{"formula": "ordered InP₀.₅As₀.₅", "sg": "#29", "case": "(100) surface plane, d_slab = 10.9 Å", "xc": "r²SCAN", "electron affinity χ [eV]": 4.4}
{"formula": "Sc3PdGa2", "sg": "P4/mmm", "case": "(101) surface, 9.4 Å film", "xc": "HISS", "near-Fermi-level density of states (DOS, window half-width ≈ 0.2 eV) [states/eV per atom]": 0.479}
{"formula": "In₅NiY₃", "sg": "#189", "xc": "PBEsol", "mean atomic volume [Å3/atom]": 23}
{"formula": "Zr₄AsN₂S", "sg": "#187", "case": "neutral Vac_Zr (site 1 of 2), 32-atom supercell", "xc": "HSE06", "near-Fermi-level density of states (DOS, window half-width ≈ 0.4 eV) [states/eV per atom]": 0.232}
{"formula": "NaFeF3", "sg": "Pnma", "case": "(001) surface, 8.1 Å film", "xc": "r²SCAN", "ionization potential (IP) [eV]": 3.7}
{"formula": "Ga₃FeMg₂", "sg": "#194", "xc": "optB88-vdW", "near-Fermi-level density of states (DOS, window half-width ≈ 0.4 eV) [states/eV per atom]": 0.635, "spin polarisation near the Fermi level [%]": -30.98, "max. atomic spin moment ms [μ_B]": 1.241}
{"formula": "GaI₂", "sg": "#12", "case": "neutral Vac_Ga, 24-atom supercell", "xc": "HSE06+D3(BJ)", "remark": "doubtful", "total spin magnetic moment of the cell [μ_B]": 1}
{"formula": "AlB₂SbAs₂", "sg": "#8", "xc": "HSE12s", "remark": "doubtful: it relaxed to a cell whose proportions differ from the given one's by over 8%", "mean atomic volume [Å3/atom]": 18}
{"formula": "ordered Mg₀.₅Cd₀.₅S₀.₇₅Se₀.₂₅", "sg": "#156", "xc": "HISS", "calculated largest Eg near the Fermi energy [eV]": 2.768, "calculated E_gap (HOMO-LUMO) [eV]": 2.768}
{"formula": "LaSbO₄", "sg": "#15", "case": "P_O (4-fold site), 1 out of 16", "xc": "WC", "total spin magnetic moment of the cell [μ_B]": 1, "max. atomic spin moment ms [μ_B]": 0.493}
{"formula": "BaNa₄As₂", "sg": "#166", "xc": "HSE06", "lattice parameter a [angstrom]": 5.001, "cell parameter along the c axis [angstrom]": 26.22, "calculated density [g/cm3]": 3.325, "mean nearest-neighbour (NN) spacing [angstrom]": 3.023, "min. internuclear distance [angstrom]": 2.892}
{"formula": "V₂Sr₂O₇", "sg": "#12", "xc": "CHGNet 0.3.0 (machine-learned potential)", "remark": "without LO-TO splitting", "ω_max(Γ) [cm-1]": 838}